A C atom (in C6H18N3Sn; bonded to 3 H and N; C-N 1.45 Å) of the adsorbed product of the step Sn(NMe2)4 → Sn(NMe2)3* + NMe2* on bare, unpassivated (1̄11) surface of the monoclinic polymorph of HfO₂ (coverage 0.76 per nm²) was studied in r2SCAN on r2SCAN+rVV10 geometries (remark: the product may have lower forms), where its Bader charge of C (ground state) equals 0.40 e, its Bader charge of C (with the core hole, counting its charge) equals -0.76 e and its adsorbate's gain of Bader electrons with the core hole (which overstates the charge transfer) equals 0.16.